Simulation summary

tetragonal Be2SeTe (P-4m2, tetragonal) / PET-MAD-S 1.6 (machine-learned potential) / BeTe–BeSe mixing energy (F-43m endmembers as reference): 37.21 meV per atom
cubic Be4Se3Te (P-43m, cubic) / GFN1-xTB (tight binding) / BeTe–BeSe mixing energy (F-43m endmembers as reference): 36.10 meV per atom
cubic Be4SeTe3 (P-43m, cubic) / PW91 (remark: doubtful: it includes the strain energy of another functional's geometry) / BeTe–BeSe mixing energy (F-43m endmembers as reference): 26.96 meV per atom